HSE06 with spin-orbit coupling where it matters, averaged at 300 K, over all directions predicts that CuAu-I ordered In0.5Ga0.5As has a direction-averaged hole mass from HSE06 of 0.32 m0.